At the Stillinger-Weber (force field) level, rhombohedral CdZn4Se4Te (R3m) (-1.6% biaxial strain parallel to (11-20)) shows a frequency of the lowest Γ-point optical mode (negative values denote imaginary frequencies) of 37.43 cm-1.

According to r2SCAN, monoclinic Pb2SiGe3 (Cm) has an average volume per atom of 27.8 A^3/atom.

According to r2SCAN, SrYScTe4 (P2/m) has a frequency of the lowest Γ-point optical mode (negative values denote imaginary frequencies) of 49.45 cm-1.

According to vdW-DF3-opt2, hexagonal MoSe2 (P-6m2) has a theoretical lowest direct bandgap of 1.496 eV. As measured, MoSe2 (2H, P63/mmc) has a smallest direct gap of 1.6 eV.